Computed values

Crystal; Symmetry; Theory; Result
Sr2Pd3CuGe4; P-4m2; DFT (r2SCAN); "occupation n_4d per Pd atom 9.3; palladium 4d band centre (filled states only, Fermi level at zero) -3.47 eV; occupation n_3d per Cu atom 9.7; copper 3d band centre (filled states only, Fermi level at zero) -3.14 eV; occupation n_4s per Ge atom 1.5; germanium 4s band centre (filled states only, Fermi level at zero) -8.75 eV"
FeCoGe₄; I4/mcm, tetragonal; DFT (r2SCAN); "occupation n_4p per Ge atom 2.7; germanium 4p band centre (filled states only, Fermi level at zero) -4.39 eV"